{"compound": "SrZnCdF6", "space_group": "P312, no. 149", "method": "MN15", "cell volume per atom [Å³/atom]": 15.2}